Crystal & Space group & System & experiment & Theory & Result \\
\hline
Mo$_2$PdCu & P2$_1$ & no spin & - & r²SCAN & mass density 10.39 g/cc; E$_{coh}$ per atom 4.86 eV atom⁻¹; N(E$_F$) 0.522 per eV per atom \\
Fe$_4$N & P312 & - & Fe4N (roaldite, γ', Pm-3m): density = 7.21 g/cm³ & GGA-PBEsol & mass density 8.00 g/cc; energy relative to competing phases 40 meV per atom; N(E$_F$) 0.97 per eV per atom \\
NaFeO3 & Cmcm & - & - & r²SCAN & mass density 4.31 g/cc; energy relative to competing phases 72 meV per atom; E$_{coh}$ per atom 4.28 eV atom⁻¹ \\
Cu$_2$Zn$_3$S$_4$ & Cm & - & - & r2SCAN+rVV10 & mass density 4.56 g/cc; energy relative to competing phases 24 meV per atom; E$_{coh}$ per atom 3.55 eV atom⁻¹; N(E$_F$) 0.01 per eV per atom \\
LiMn$_2$O$_4$ & Pnma & - & LiMn2O4 (Fd-3m): density = 4210 kg/m³ (298 K) & r2SCAN+U & mass density 4.48 g/cc \\
Ni$_3$GaP$_3$ & Pmn2$_1$ & - & - & r2SCAN+rVV10 & mass density 6.19 g/cc; energy relative to competing phases 65 meV per atom; E$_{coh}$ per atom 4.51 eV atom⁻¹; N(E$_F$) 0.26 per eV per atom \\
Pd$_7$Pt$_6$Cu$_{19}$ & Fm$\bar{3}$m & - & - & r²SCAN & mass density 12.45 g/cc; energy relative to competing phases 11 meV per atom \\
ZrMnP$_2$S & C2/m & - & - & r2SCAN+rVV10 & mass density 5.01 g/cc; energy relative to competing phases 50 meV per atom; E$_{coh}$ per atom 5.01 eV atom⁻¹; N(E$_F$) 0.23 per eV per atom \\
CoCrF$_7$ & I4/m & - & - & r2SCAN+U+rVV10 & mass density 3.79 g/cc; energy relative to competing phases 24 meV per atom \\
VPd$_6$Ag & Fm$\bar{3}$m & - & - & r²SCAN & mass density 10.96 g/cc; energy relative to competing phases 67 meV per atom; E$_{coh}$ per atom 4.14 eV atom⁻¹; N(E$_F$) 1.07 per eV per atom \\
ZnGa$_2$SiN$_4$ & Pc & - & - & r²SCAN & mass density 5.55 g/cc; energy relative to competing phases 9 meV per atom; E$_{coh}$ per atom 4.67 eV atom⁻¹ \\
YNiTiS$_5$ & R3 & - & - & r2SCAN+rVV10 & mass density 3.61 g/cc; energy relative to competing phases 86 meV per atom; E$_{coh}$ per atom 5.09 eV atom⁻¹; N(E$_F$) 0.11 per eV per atom \\
ZnGa2As2 & Pmn21 & - & - & r2SCAN+rVV10 & mass density 5.62 g/cc; energy relative to competing phases 32 meV per atom; E$_{coh}$ per atom 3.09 eV atom⁻¹; N(E$_F$) 0.07 per eV per atom \\
AlZrMoS$_5$ & R$\bar{3}$m & - & - & r2SCAN+rVV10 & mass density 3.94 g/cc; energy relative to competing phases 44 meV per atom; E$_{coh}$ per atom 5.21 eV atom⁻¹; N(E$_F$) 0.24 per eV per atom \\
Zr$_5$GaBi & C2/m & - & - & r²SCAN & mass density 7.79 g/cc; energy relative to competing phases 99 meV per atom; E$_{coh}$ per atom 5.15 eV atom⁻¹; N(E$_F$) 0.95 per eV per atom \\
FeNbO$_2$F$_4$ & C2 & - & - & r2SCAN+U+rVV10 & mass density 4.05 g/cc; energy relative to competing phases 4 meV per atom \\
CaNiN$_2$ & C2/m & - & - & r²SCAN & mass density 3.70 g/cc; energy relative to competing phases 57 meV per atom; E$_{coh}$ per atom 4.60 eV atom⁻¹; N(E$_F$) 0.24 per eV per atom \\
Na$_2$CoO$_3$ & Cmc2$_1$ & - & - & r2SCAN+U & mass density 3.02 g/cc; energy relative to competing phases 64 meV per atom \\
Nb$_4$Cr$_3$Cu$_3$ & P$\bar{3}$m1 & - & - & r²SCAN & mass density 8.10 g/cc; energy relative to competing phases 79 meV per atom; E$_{coh}$ per atom 4.72 eV atom⁻¹; N(E$_F$) 0.47 per eV per atom \\
PdHf$_2$O$_6$ & P321 & - & - & r²SCAN & mass density 8.73 g/cc; energy relative to competing phases 48 meV per atom; E$_{coh}$ per atom 6.40 eV atom⁻¹ \\
ZnAl$_2$SiN$_4$ & I$\bar{4}$2m & - & - & r²SCAN & mass density 4.09 g/cc; energy relative to competing phases 8 meV per atom; E$_{coh}$ per atom 5.35 eV atom⁻¹ \\
Fe$_3$Mo$_5$O$_{12}$ & P1 & - & - & r2SCAN+U & mass density 6.12 g/cc; energy relative to competing phases 27 meV per atom \\
FeIn$_2$SiSe$_6$ & P2$_1$2$_1$2 & - & - & r2SCAN+rVV10 & mass density 4.94 g/cc; energy relative to competing phases 27 meV per atom; E$_{coh}$ per atom 3.67 eV atom⁻¹ \\
Ba2Ag2PbBi2Te4 & P-3m1 & - & - & r2SCANh & mass density 6.69 g/cc; energy relative to competing phases 59 meV per atom \\